Simulation summary

Q: What does r²SCAN+rVV10 with HSE06 band edges give for bcc K(111)/cubic Cs₂GeF₆(111), lattice match 2 (remark: this method failed a lab check: a barrier's change between two metals on one substrate)?
A: The n-SBH is 0.183 eV and the p-SBH is 8.61 eV.

Task: estimate the r²SCAN+rVV10 result for GaZn₂O₂N (P6₃mc, no. 186).
Answer: G-modulus 61 GPa and elastic modulus 163 GPa